Simulation summary

| Compound | Space group | System | Functional | Result | expt. |
|---|---|---|---|---|---|
| In2Te | P-3m1, no. 164 | - | r²SCAN+rVV10 | ΔHf -0.21 eV per atom | In2Te (orthorhombic, Pnnm): formation enthalpy = -79.9 kJ/mol (298 K) |
| gold(I) sulfide | Pn-3m, no. 224 | temperature: 600, bands: hse06, carriers: holes, doping: 19 | r²SCAN's bands fitted to HSE06's (with spin-orbit coupling) | SOC-included HSE06 gap of the input bands 2.35 eV | - |